With DFT-r2SCAN, we obtain for DyPo<sub>2</sub> (Cmcm) a density of Dy d states at the Fermi level of 0.12 per eV per Dy atom.